Computed values

Formula	Space group	Case	Method	Remark	Result
ordered In<sub>0.25</sub>Ga<sub>0.75</sub>Se	Cm	-	PBE+D3	doubtful: it includes the strain energy of another functional's geometry	formation energy from the elements -0.58 eV/atom
La2C3	I-43d	neutral C vacancy, 40-atom cell	DFT-PBE	-	maximum atomic displacement in the host lattice 0.362 Å
Hf<sub>3</sub>S<sub>5</sub>Se	R3	isolated sheet, 3-layer stack	PBE+D3(BJ)	-	E<sub>vac</sub> − E<sub>VBM</sub> 6.11 eV
CaCuP	P6<sub>3</sub>/mmc	-	DFT-PBEsol	-	DOS within ~0.4 eV of E<sub>F</sub> 0.204 states/eV per atom
In<sub>2</sub>CO	P3m1	(11-20) surface plane, 7.4 Å thick layer	revPBE+D3(BJ)	doubtful: it includes the strain energy of another functional's geometry	E<sub>surf</sub> 1.15 J/m^2
InGa<sub>2</sub>AlSb<sub>4</sub>	R3m	-	DFT-PBEsol	-	cell volume per atom 30.2 Å³/atom
TiO<sub>2</sub>	-	thin (001)-oriented layer, around 9 angstroms thick, outermost oxygen swapped out for sulfur	DFT (LDA)	-	mean nearest-neighbour (NN) spacing 1.911 Å; thickness t measured between outermost atomic centres 8.884 Å; shortest interatomic distance between a substituted site and the remainder of the film 2.178 Å
S-phase MgCuAl<sub>2</sub>	-	(001) surface plane, 7.0 Å thick layer	DFT-PBE	doubtful: it includes the strain energy of another functional's geometry	E<sub>surf</sub> 1.37 J/m^2